First-principles data

At the DFT (r2SCAN) level, Re on Nb's site in NbB2 in P6/mmm shows a Bader charge on Re of 0.48 e, a local magnetic moment on Re of 0 μB, a trace of the relaxation volume tensor of -0.8 Å^3 and a minimum Re-B distance of 2.26 Å.